Computed values

* Y2Rh2Zn (C2/c), (100) surface, 4.8 Å film: HSE12s work function Φ 2.92 eV
* HfTa5Mo4 (P4/mmm), (101) surface, 12.6 Å film: r2SCAN+SOC work function Φ 3.74 eV